Calculated properties

the dissociation of adsorbed HCOOH to adsorbed HCOO and H on Mo(321) with 1.8 preadsorbed acetylacetonate ligands per nm² (1.67 nm² cell, acac: acetylacetonate) was studied in optB88-vdW//rev-vdW-DF2 (remark: the same calculation in rev-vdW-DF2 missed its lab check on clean surfaces' barriers; the layer has a lower arrangement that the search missed; any barrier to entering the layer is left out), where its apparent activation barrier, referenced to the gas-phase reactant equals -1.23 eV.

the reaction IrCp(CO)2* → Ir(CO)2* + (Cp)* on Ir(111) precovered with 3.7 NH per nm² (supercell area of 1.61 nm²) was studied in r2SCAN+rVV10//rev-vdW-DF2 (remark: the same calculation in rev-vdW-DF2 missed its lab check on clean surfaces' barriers; the layer has a lower arrangement that the search missed; the search may have missed a lower arrangement of the layer), where its apparent activation barrier, referenced to the gas-phase reactant equals -2.94 eV and its coverage-induced shift of the transition-state energy from its clean-surface value, both relative to the gas phase equals 0.74 eV.

Within RPBE//rev-vdW-DF2, the dissociation of adsorbed CH₃CH(CH₃)OH to adsorbed CH₃CH(CH₂)OH and H on Rh(111) with 1.9 preadsorbed acetylacetonate ligands per nm² (1.57 nm² cell, acac: acetylacetonate) (remark: any barrier to entering the layer is left out) is found to have an apparent activation barrier, referenced to the gas-phase reactant of 1.25 eV.

Within RPBE//rev-vdW-DF2, the reaction CH3CH(CH3)OH* → CH3C(CH3)OH* + H* on Ru(0001) precovered with 5.9 CH3 per nm² (1.02 nm² cell) is found to have an apparent activation barrier, referenced to the gas-phase reactant of 2.11 eV and a coverage-induced shift of the transition-state energy from its clean-surface value, both relative to the gas phase of 0.97 eV.

the reaction Ni(acac)2* → Ni(CH3C(O)CHC(CH2)O)(acac)* + H* on Ni/Si-terminated NiSi(111) precovered with 3.9 CH3 per nm² (1.54 nm² cell, acac: acetylacetonate) was studied in RPBE//rev-vdW-DF2 (remark: any barrier to entering the layer is left out), where its apparent activation barrier, referenced to the gas-phase reactant equals 2.68 eV.

Within RPBE//rev-vdW-DF2, the reaction SiH2Cl2* → SiH2Cl* + Cl* on Si-terminated CoSi2(111) precovered with 2.7 Me-amd per nm² (1.49 nm² cell, Me-amd: N,N'-dimethylacetamidinate) (remark: the layer has a lower arrangement that the search missed; the barrier may be too low, as DFT didn't follow the whole path; any barrier to entering the layer is left out) is found to have an apparent activation barrier, referenced to the gas-phase reactant of 0.82 eV.

surface reaction Si₃H₈* → SiH₃SiH₂* + SiH₃* over Si-terminated tetragonal MoSi₂(112) pre-covered by 9.7 adsorbed CO per square nanometre (supercell area of 1.24 nm²) was studied in rev-vdW-DF2 (remark: this method missed its lab check on clean surfaces' barriers; the layer has a lower arrangement that the search missed; the surface itself rearranges; counts from the reactant's rearranged layer; may include a further rebuilding of the surface; only an estimate, as no saddle converged), where its apparent activation barrier, referenced to the gas-phase reactant equals 2.35 eV.